thermal ALD of Ni on Ni(111) from NiCp2, then CH3CH(CH3)OH, doses: 10 Pa for 2 s then 100 Pa for 10 s, with 5 s purges
functional: a mean-field microkinetic model on optB88-vdW//rev-vdW-DF2 (worse than guessing on published processes)
remark: this model missed its lab check; the model has no sink for the precursor's carbon, so any that stays limits growth; no growth of Ni, with solid C favoured; that may be false, as this functional puts deposition too far uphill
net growth per cycle of nickel at a deposition temperature of 100 °C: 0.00 atoms/nm²
net growth per cycle of nickel at a deposition temperature of 200 °C: 0.00 atoms/nm²
net growth per cycle of nickel at a deposition temperature of 300 °C: 0.00 atoms/nm²
net growth per cycle of nickel at a deposition temperature of 400 °C: 0.00 atoms/nm²